r²SCAN+D4 run on Ge(SO4)2 [P-3, No. 147] finished: magnetic moment = 0.00 μB/atom